Calculated properties

## reaction MoBr2* + H* → MoBr* + HBr* on the Mo(111) surface
r²SCAN+rVV10//rev-vdW-DF2 results
remark: the same calculation in rev-vdW-DF2 missed its lab check; probably too high; no saddle, and the path may rise further; the top lies below the separated reactants or products
E_max(proposed path) − ΣE(separately adsorbed reactants): 2.44 eV

## AbBcBbA BcCaCcB-stacked bilayer MoSi2N4 with parallel layer orientation, site letters run upward, cations lowercase and anions uppercase, external field D/ε0 measured along the upward surface normal, nuclei fixed
HSE06 on r²SCAN+rVV10 geometries results
remark: not checked against measurements
out-of-plane electronic polarizability per unit area divided by ε_0 (slope of potential step vs. field): 15.21 Å

## OH/H-terminated AlN(10-10) (one OH per surface Al, one H per surface N), etch step *Al + *OH + HF(g) → *Al-F + H2O(g) (HF turning OH into H2O), supercell cross-section 0.93 nm²
r²SCAN+rVV10 results
remark: the surface is metastable, as it has a lower form; charges from the smooth valence density
AIM atomic charge of the reacting O at the TS geometry: -1.46 e
AIM atomic charge of the reacting F at the TS geometry: -0.83 e
AIM atomic charge of the reacting H at the TS geometry: 0.70 e

## Σ11 (110) twist grain boundary in bcc Ta
LAK + Landauer transport results
remark: the same calculation in r2SCAN missed its lab check
specific resistance (resistance × area): 0.668 fΩ m²
R̄: 52.1 %
specific Landauer conductance (per unit area): 0.7797 ×10¹⁵ S/m²

## H-Si(100) (2×1, singly terminated dimer atoms) relative to a-SiO2 at a surface OH coverage of 4.1 nm⁻², initial uptake of GeH4 with no inhibitor, at 10 Pa precursor
transition-state theory on optB88-vdW//r²SCAN+rVV10 (no better than guessing on published processes) results
remark: r2SCAN+rVV10 missed its lab check on sticking probabilities; first steps on ideal surfaces, not a film's selectivity; one patch of a glass that a learned potential made; the reference surface relaxed to a lower form; the slab has a lower form; this approach missed its lab check on selectivity
log₁₀[r_uptake(H-terminated Si)/r_uptake(SiO2)] at 400 °C: -4.2
log₁₀[r_uptake(H-terminated Si)/r_uptake(SiO2)] at 500 °C: -3.5
log₁₀[r_uptake(H-terminated Si)/r_uptake(SiO2)] at 600 °C: -2.9

## amorphous SiO2 with 4.1 OH/nm², reaction O-H* + SiH2(NEt2)2 → O-SiH2(NEt2)* + HNEt2 (first ligand exchange), periodic surface cell, 1.45 nm²
RPBE//r²SCAN+rVV10 results
remark: r2SCAN+rVV10 missed its lab check on barriers; a higher saddle may lie on the way; one patch of a glass that a learned potential made; the by-product is still bonded
reverse reaction barrier relative to the adsorbed product state: 0.38 eV

## fourth intermediate in the aqueous cleavage of the Si-N bond of Si(NH2)3-N(SiH3)2 (a cluster model of silicon nitride) by HF, 3 further explicit waters, etchant at 1 mol/L, associative path; at this point: adduct
B3LYP-D4/C-PCM results
distance between the central Si and the leaving N: 2.103 Å

## polar orthorhombic (Pca21) Hf0.5Zr0.5O2 with Pb on 3.12% of the cation sites and compensating vacancies on 1.56% of the O sites, stress-free, one quasi-random Zr16Hf15PbO63 cell
r²SCAN+rVV10 results
mean BEC of Pb: 3.38 e
mean BEC of Hf: 5.26 e
mean BEC of Zr: 5.33 e
mean BEC of O: -2.66 e